Calculated properties

[SevenNet-0 (machine-learned potential)] Li2VAlO4 in #10: V/N = 9.0 Å3/atom
[SevenNet-l3i5 (machine-learned potential)] MgHgSnGeO6 in #146: V/N = 11.9 Å3/atom